DFT results

- quartz (silica) in P3221, #154, iridium substitutional on silicon (Ir_Si), charge 0, spin 3/2, about C1 symmetry, nucleus: Ir with 4 O at 1.84 to 1.86 Å, part of the defect and with the most spin: PBEsol on HSE06 geometries (remark: transition-metal guests' couplings missed their lab check; much of the isotropic part may be the PAW potential's error; the PAW potential made test molecules' isotropic parts too large; the orbital term is left out, and may be large; the isotropic part lacks core polarization) isotropic ¹⁹³Ir hyperfine coupling a -55.3 MHz